| compound | case | functional | remark | Bader charge of Hf (ground state) [e] | Bader charge of Hf (with the core hole, counting its charge) [e] | range of the initial-state Hf 4f7/2 shifts over the like atoms (highest less lowest) [eV] |
|---|---|---|---|---|---|---|
| am-HfO2 with a surface OH concentration of 6.7 per nm² | surface Hf atom (bonded to 6 O, and to F of the adsorbate; 3.3 Å below the adsorbate-free surface's top heavy atom; one of 2 alike) beside reacted F2 (split into 2 × F (on Hf)), adsorbate coverage of 0.84 per nm² | r²SCAN on r²SCAN+rVV10 geometries | one small patch, and a learned potential made the glass; other products may be lower | 2.64 | 2.79 | 0.25 |